First-principles data

Task: estimate the PBEsol result for SrSiOSe2 (P212121).
Answer: formation energy from the elements -1.83 eV/atom